Calculated properties

Sn2BaTe3 (P-3m1) / GGA-PBEsol / bulk modulus 41 GPa
Pr2Ni2ON3 (Fmmm) / SevenNet-l3i5 (machine-learned potential) (remark: doubtful: it relaxed to a cell whose proportions differ from the given one's by over 8%) / bulk modulus 124 GPa
Al4Ir2Cu (P4/mmm) / PET-OMat-S (machine-learned potential) / bulk modulus 143 GPa
La2NiAu2 (C2/m) / GGA-PBEsol / bulk modulus 79 GPa
CaSr2BaS4 (Cmmm) / HSE / bulk modulus 51 GPa
W4TaTi3 (Cmm2) / MACE-MPA-0 (machine-learned potential) / bulk modulus 187 GPa
CdAg2SiSe2Te2 (Fmm2) / SevenNet-0 (machine-learned potential) / bulk modulus 42 GPa
AlAg5La6 (Cmmm) / PET-MAD-S 1.6 (machine-learned potential) / bulk modulus 52 GPa